| Compound | Symmetry | System | Method | Remark | Result |
|---|---|---|---|---|---|
| Hf6Zn7 | R-3m | - | r2SCAN+rVV10 | - | density of states within about 0.4 eV of the Fermi level 0.784 states/eV per atom |
| Ti7C3N4 | R-3m | N-site B (site 2 of 2), 8.33% B-doped | r2SCAN+rVV10 | - | density of states within about 0.4 eV of the Fermi level 0.294 states/eV per atom |
| Pd2Au7CuSn6 | Pm | Au-site Ag (site 6 of 7), substitution level 1/14 | DFT (PBEsol) | - | density of states within about 0.4 eV of the Fermi level 0.356 states/eV per atom |
| Zr5Ge3O | P63/mcm | neutral Zr vacancy (8-fold site), 36-atom cell | DFT-LDA | - | density of states within about 0.4 eV of the Fermi level 0.520 states/eV per atom |
| LaAgGa2Al | I-4m2 | - | DFT (PBEsol) | - | density of states within about 0.4 eV of the Fermi level 0.275 states/eV per atom |
| NbW2SnS8 | P3m1 | neutral S vacancy (site 4 of 8), 36-atom supercell | HSE12s+SOC | - | density of states within about 0.4 eV of the Fermi level 0.091 states/eV per atom |
| RuWO5 | Pmma | neutral O vacancy (next to 2 Ru), 28-atom cell | DFT (PBEsol) | - | density of states within about 0.4 eV of the Fermi level 0.341 states/eV per atom |
| HfTaS2Te2 | P3m1 | neutral Te vacancy (next to 3 Ta), 24-atom supercell | r2SCAN+D3(BJ) | - | density of states within about 0.4 eV of the Fermi level 0.327 states/eV per atom |
| Hf2Zr2Ir2CoNi | P-4m2 | - | HSE06 hybrid DFT | - | density of states within about 0.4 eV of the Fermi level 0.510 states/eV per atom; spin polarisation near the Fermi level 7.95 %; largest spin moment on one atom 1.916 μB; energy of mixing from HfZrIrCo and HfZrIrNi in the F-43m structure 3.249 meV/atom |
| TiPt4S3Se7 | P3m1 | neutral Se vacancy (site 1 of 7), 45-atom supercell | HSE06+D3(BJ) | doubtful: the average over energy may be far from the value at the Fermi level itself, and can even change the other way | density of states within about 0.4 eV of the Fermi level 0.162 states/eV per atom |
| La3Pt4Cd4 | Immm | - | r2SCAN meta-GGA | - | density of states within about 0.4 eV of the Fermi level 0.522 states/eV per atom |
| CsTcCl6 | R-3m | neutral Tc interstitial, 32-atom supercell | DFT (PBEsol) | - | density of states within about 0.4 eV of the Fermi level 0.941 states/eV per atom |
| HfNi2Si2 | I4/mmm | Al substituting for Ni, 1 in 10 | DFT (PBEsol) | - | density of states within about 0.4 eV of the Fermi level 0.434 states/eV per atom |
| Hf5CuSb3 | P63/mcm | neutral Hf-on-Cu antisite defect, 36-atom supercell | DFT (PBEsol) | - | density of states within about 0.4 eV of the Fermi level 0.622 states/eV per atom |
| HfZr3Co4Ni4In4 | P-43m | - | HSE12s | - | density of states within about 0.4 eV of the Fermi level 0.234 states/eV per atom; spin polarisation near the Fermi level 15.65 %; largest spin moment on one atom 1.875 μB; energy of mixing from HfCoNiIn and ZrCoNiIn in the F-43m structure 0.182 meV/atom |
| MnCrAl2B2 | C2/m | - | r2SCAN meta-GGA | - | density of states within about 0.4 eV of the Fermi level 0.503 states/eV per atom |